{"compound": "clean (0001) facet of Ru", "system": "reaction Hf(NMe2)4 → C8H23HfN4* + H* (by C-H scission; Hf(NMe2)4 = tetrakis(dimethylamido)hafnium) at a full inhibitor layer of acetylacetone (enol) (bound by Hacac → C5H7O2* + ½ H2; 2.5 per nm²), less one molecule per cell,, in-plane cell area 1.57 nm²", "method": "optB88-vdW//r²SCAN+rVV10", "remark": "not checked against measurements", "energy of the transition state with respect to the separated reactants [eV]": -0.43, "activation energy from the adsorbed state [eV]": 0.67, "transition-state destabilization by the inhibitor (positive if raised), inhibited minus uninhibited surface at their respective best sites [eV]": 2.30, "reaction energy before product desorption, relative to the separated reactants [eV]": -0.92}